First-principles data

formula & space group & case & functional & remark & result \\
\hline
gaseous Co(SiCl3)(CO)4 & - & name: tetracarbonyl(trichlorosilyl)cobalt & B2GP-PLYP-D3(BJ)//ωB97X-D3(BJ) & not checked against measurements; the double hybrid and the other functionals disagree; spin-contaminated & IE_ad 10.06 eV; vertical first electron affinity -0.77 eV; adiabatic electron affinity (EA_a) 0.12 eV; vertical electron detachment energy of the anion 1.68 eV \\
gas-phase dissociation Se(NEtMe)(OH) → Se(OH) + NEtMe & - & - & ωB97M-V//ωB97X-D3(BJ) & not checked against measurements & BDE at 0 K 2.19 eV \\
Mo(NH2)Br4*-to-Mo(HBr)(NH)Br3* conversion on Mo/N-terminated beta-Mo2N(001) & - & - & r2SCAN+rVV10//rev-vdW-DF2 & the same calculation in rev-vdW-DF2 missed its lab check; may include the slab's own magnetism & activation barrier relative to the adsorbed reactant 2.07 eV \\
bare a-InGaZnO4 surface & - & surface Ga atom (bonded to 4 O, and to N of the adsorbate; 2.0 Å below the adsorbate-free surface's top heavy atom) beside intact adsorbed In(NMe2)3, surface coverage 0.86 nm⁻² & r2SCAN on r2SCAN+rVV10 geometries & one small patch, and a learned potential made the glass & Bader charge on Ga in the ground state 1.90 e; Bader charge on core-ionised Ga, counting the hole's positive charge 2.26 e \\
bare Ru(0001) & - & N atom (in C2H6N; bonded to 2 C, and to 2 Ru of the surface) of the adsorbed product of the step SiMe3* → SiMe2* + Me* (earlier: SiMe3(NMe2) dissociates at its bond to NMe2), coverage 0.99 per nm² & r2SCAN ΔSCF on r2SCAN+rVV10 geometries & its lab check passed, but had no case like this; the product may have lower forms & N 1s binding energy (referenced to the Fermi level, calibrated to one measured line) 398.44 eV \\
Si & - & substitutional Ca dopant (CaSi) & r2SCAN & - & dNN(Ca–Si) at q = +2 2.74 Å; displacement of Ca from the lattice site in charge state +2 1.17 Å; dNN(Ca–Si) at q = +1 2.73 Å; displacement of Ca from the lattice site in charge state +1 1.15 Å; dNN(Ca–Si) at q = 0 2.73 Å; displacement of Ca from the lattice site in charge state 0 1.19 Å \\
zinc-blende InP & F-43m & vacancy of In next to interstitial H, in its lowest form at each charge & HSE06 & - & defect level E(-1/-2) − Ev, hydrostatic strain with ΔV/V₀ = -1.5% 0.617 eV; defect level E(-1/-2) − Ev, hydrostatic strain with ΔV/V₀ = +1.5% 0.688 eV; thermodynamic transition level -1/-2 above the valence band edge for -2% biaxial strain on (001), in the most stable defect orientation 0.569 eV; thermodynamic transition level -1/-2 above the valence band edge for +2% biaxial strain on (001), in the most stable defect orientation 0.599 eV; defect level E(-1/-2) − Ev in the most stable orientation, uniaxially stressed along [110] to -1% strain 0.598 eV; defect level E(-1/-2) − Ev in the most stable orientation, uniaxially stressed along [110] to +1% strain 0.644 eV \\
Mo deposition on an Mo(110) substrate by thermal ALD with sequential exposures to MoO2Br2 and then SiH4 & - & doses: 10 Pa for 2 s then 100 Pa for 10 s, with 5 s purges & a mean-field microkinetic model on RPBE//rev-vdW-DF2 (worse than guessing on published processes) & this model missed its lab check; saturation is unsure, as dense layers rebuild the surface; no growth of Mo, with solid Si favoured; that may be false, as this functional puts deposition too far uphill & net growth per cycle of molybdenum at a deposition temperature of 100 °C 0.00 atoms/nm²; net growth per cycle of molybdenum at a deposition temperature of 200 °C 0.00 atoms/nm²; net growth per cycle of molybdenum at a deposition temperature of 300 °C 0.00 atoms/nm²; net growth per cycle of molybdenum at a deposition temperature of 400 °C 0.00 atoms/nm² \\
Ga2O3 (gallium oxide) & C2/m & isostructural with β-Ga2O3, a > c > b, 104° between a and c, [100] tensile strain under uniaxial stress conditions & r2SCAN & - & length of the most stretched Ga–O bond at 10% tensile strain 2.296 Å; length of the most stretched Ga–O bond at 11.2% tensile strain 2.393 Å; length of the most stretched Ga–O bond at 12.5% tensile strain 2.513 Å \\
transition state of the gas-phase addition Mo((CH3)3CN)2(N(CH3)2)2 + H2 → MoH((CH3)3CNH)((CH3)3CN)(N(CH3)2)2 & - & along the singlet reaction coordinate & ωB97X-D3(BJ) & - & H···H distance (breaking bond) 1.11 Å; Mayer bond order (MBO) of the H–H bond being broken 0.42; bond-forming Mo···H distance 2.15 Å; Mayer bond index for the forming Mo-H bond 0.47; bond-forming H···N distance 1.26 Å; Mayer bond index for the forming H-N bond 0.37 \\
electron-impact cracking of LaFCl2 gas to LaFCl⁺ + Cl + 2e⁻ & - & - & ωB97M-V//ωB97X-D3(BJ) & not checked against measurements & thermodynamic energy threshold E_thr at 0 K 11.12 eV \\
hexagonal La2O3 & - & N substituting for O (NO), charge 0, spin 1/2, on the O site with 6 La at a mean 2.73 Å, about D3d symmetry, nucleus: La with 7 O at 2.36 to 2.74 Å, 4.78 Å from the atom with the most spin, mean of 6 alike & HSE06 & the isotropic part lacks core polarization & principal ¹³⁹La hyperfine coupling of smallest magnitude 0.22 MHz; lanthanum-139 principal hyperfine constant A2 (second largest in magnitude) 0.32 MHz; largest-magnitude principal value of the ¹³⁹La hyperfine tensor 0.90 MHz \\
Al-Ti compound Al2Ti & Cmmm & (010) surface on top, [100] current flow, single-crystal, purely diffuse surfaces, a the shorter of the a and b axes & r2SCAN + a Boltzmann size-effect model & not checked against measurements; its bulk resistivity comes from a calculation that missed its lab check & electrical resistivity as a 5 nm thin film at 295 K 28.6 μΩ cm; electrical resistivity as a 10 nm thin film at 295 K 20.7 μΩ cm; electrical resistivity as a 20 nm thin film at 295 K 16.3 μΩ cm \\
antipolar orthorhombic ZrO2 (space group Pbca) in which aluminum and cerium substitute for 6.25% and 3.12% of the cations, respectively, and 1.56% of the oxygen sites are left empty to compensate & - & σ = 0, single SQS configuration, Zr29Al2CeO63 & HSE06 on r2SCAN+rVV10 geometries & not checked against measurements & calculated band gap (counting any defect levels) 3.80 eV \\
Zn in place of one Rh atom 4.3 Å below the Al/Rh-terminated RhAl(110) surface & - & - & BEEF-vdW on rescaled rev-vdW-DF2 geometries & the same calculation in rev-vdW-DF2 missed its lab check on pure metals & formation energy of substitutional Zn on the Rh site (referenced to the elemental solids) 2.62 eV \\
outward diffusion of O at the Si-terminated C54-TiSi2(111) surface & - & axes a < b < c, the most weakly bound atom of an adsorbed layer of 4.4 O atoms/nm² (3 per cell), with the others left on the surface, from its most stable site up to 2.15 Å deep to that on the surface & rev-vdW-DF2 + harmonic transition-state theory & not checked against measurements; the clean surface is partly reconstructed; metastable, as a structure with a displaced host atom lies lower & log₁₀(k/s⁻¹) at 200 °C 11.6; log₁₀(k/s⁻¹) at 300 °C 11.9; log₁₀(k/s⁻¹) at 400 °C 12.0 \\
CoSi2 (cobalt silicide) & Fm-3m & fluorite structure, equibiaxial tensile strain in the (100) plane, relaxed along the plane normal & r2SCAN & past the first instability in r2SCAN & perpendicular strain ε⊥ at an in-plane biaxial strain of 14% -9.2 %; perpendicular strain ε⊥ at an in-plane biaxial strain of 16% -9.8 %; perpendicular strain ε⊥ at an in-plane biaxial strain of 18% -10.4 %; perpendicular strain ε⊥ at an in-plane biaxial strain of 20% -10.9 %; perpendicular strain ε⊥ at an in-plane biaxial strain of 22% -11.2 %; perpendicular strain ε⊥ at an in-plane biaxial strain of 24% -11.7 % \\
Cu & Fm-3m & substitutional Bi on the Cu site at the (111) intrinsic stacking fault & PBEsol on r2SCAN geometries & not checked against measurements & E_seg at the site nearest the fault plane, negative for binding -0.136 eV \\
perfect crystal of fcc Rh & - & strained in tension perpendicular to (111) at 0 K, lateral lattice vectors frozen, shear not allowed, minimal cell and hence no slip, tensile stress > 0 & RPBE & - & normal stress under 30% tensile strain 31.8 GPa \\
IrCl(CO)3* + AlI3* → Ir(CO)3* + AlClI3* on IrAl(110) (Al/Ir termination) & - & - & optB88-vdW//rev-vdW-DF2 & the same calculation in rev-vdW-DF2 missed its lab check; the barrier may be far too high, as the path may not begin at the reactant's lowest pose; only an estimate, as no saddle converged & barrier height from the separately adsorbed reactants 0.68 eV \\
a-InGaZnO (In:Ga:Zn = 10:1:1) & - & In atom (bonded to 6 O at 2.15 to 2.32 Å), no defects, quench #1 & r2SCAN & such values missed their lab check, which had only other elements; a learned potential made the glass; the sign means little, as η is near 1 & C_Q (e²qQ/h) of ¹¹⁵In 139 MHz; EFG asymmetry parameter η 0.98 \\
Ta2N & P-31m & Co on Ta's site, rich limits set by the pure elements or spontaneous vacancies, ignoring other compounds & optB86b-vdW on r2SCAN geometries & not checked against measurements & E_sol(Co), Ta-rich, μ_Co = E_bulk(Co) 2.35 eV; E_sol(Co), N-rich, μ_Co = E_bulk(Co) 0.81 eV \\
lone sodium (Na) atom on free-standing monolayer h-BN with an isolated B vacancy, lattice stretched 4% in both in-plane directions & - & initial adsorption site, periodic layer of 71 atoms per supercell & HSE06+rVV10 on r2SCAN+rVV10 geometries & - & highest occupied molecular orbital (HOMO) energy with respect to the vacuum on the atom's side of the sheet -5.78 eV; E_LUMO vs. vacuum level on the side with the atom -3.73 eV \\
elementary step CCH2CH2C* + O* → CCH2CHC* + OH* on Ir(111) & - & - & RPBE//rev-vdW-DF2 & not checked against measurements & reaction energy with each species adsorbed separately 0.63 eV \\
dissociation of gaseous Fe(CO)2(NO) into Fe(CO)2 and NO & - & - & r2SCAN-D4//ωB97X-D3(BJ) & not checked against measurements; the double hybrid and the other functionals disagree & BDE at 0 K 3.00 eV \\
freestanding HfO2 membrane with (011) faces and 8 cation layers, derived from the monoclinic P21/c polymorph & - & with 1 × (3 O → 2 N) substitution on each surface per 37 Å² cell & HSE06 on r2SCAN+rVV10 geometries & not checked against measurements; the k-mesh can miss a band edge & bulk-referenced electron affinity (average of the two surfaces) 0.91 eV \\
m-phase ZrO2(010) film between TiN(001) contacts with 5.5 added oxygen atoms per square nanometer & - & interstitial O (1.8 Å into the monoclinic ZrO2(010) from the electrode's outer plane; nearest its centre are O at 0.0 Å, Ti at 1.8 Å and Zr at 2.0 Å) in a stack & PBEsol on r2SCAN geometries & atoms' shifts narrowly missed their lab check; one small model of the interface; includes a wider rearrangement of the stack & initial-state shift in the 2p binding energy of one titanium atom caused by the defect centered 1.8 Å away -0.29 eV; initial-state shift in the 3d binding energy of one zirconium atom caused by the defect centered 2.0 Å away 0.03 eV; initial-state shift in the 1s binding energy of one oxygen atom caused by the defect centered 2.5 Å away 0.05 eV; initial-state shift in the 1s binding energy of one oxygen atom caused by the defect centered 2.6 Å away -0.20 eV; initial-state shift in the 1s binding energy of one oxygen atom caused by the defect centered 2.8 Å away -0.11 eV; defect-induced N 1s BE shift without final-state effects (mean of 2 atoms 2.8 Å from the defect center) -0.10 eV \\
interstitial O near the Si4O5N2/Si(001) interface & - & 5.0 Å into the amorphous Si4O5N2 from interface 2, bonded to 1 N + 1 Si at charge 0, bonded to 2 Si at charge -2 & TASK & one site in one model; shallow levels aren't counted; its depth differs with its charge & preferred charge state for a Fermi level at the Si valence-band edge 0.00 e; stable charge state with the Fermi level at the conduction band minimum of Si -2 e \\
gaseous WI3⁺ & - & cation of: tungsten triiodide & ωB97M-V//ωB97X-D3(BJ) & a ground state's spin is unsure & ground-state spin multiplicity (2S + 1) 3 \\
the reaction CuI* + H* → Cu* + HI* on Al-terminated θ-CuAl2(001) & - & - & harmonic transition-state theory on r2SCAN+rVV10//rev-vdW-DF2 & the same calculation in rev-vdW-DF2 missed its lab check on barriers; the surface itself rearranges; a lower path, on which other bonds change too, may exist; only an estimate, as no saddle converged & log₁₀(k_−1/s⁻¹), reverse step, per site with θ = 1 for each reacting adsorbate, T = 300 °C 9.8 \\
sapphire (Al2O3) & - & H–Si complex (H_i–Si_Al), charge +1, spin 1/2, about C1 symmetry, nucleus: O with 1 Si at 1.84 Å, 3 Al at 1.91 to 2.01 Å and 1 H at 2.06 Å, 2.06 Å from the atom with the most spin & HSE06 & this charge is never the stable one; the sign means little, as η is near 1 & nuclear quadrupole coupling constant of ¹⁷O 2.97 MHz; EFG asymmetry parameter η 0.92 \\
gaseous Zr(NMe2)(OH)2 & - & name: (dimethylamido)dihydroxozirconium & r2SCAN-D4//ωB97X-D3(BJ) & not checked against measurements; more diffuse functions might bind the anion more & adiabatic electron affinity (EA_a) 0.12 eV; vertical electron detachment energy of the anion 0.11 eV \\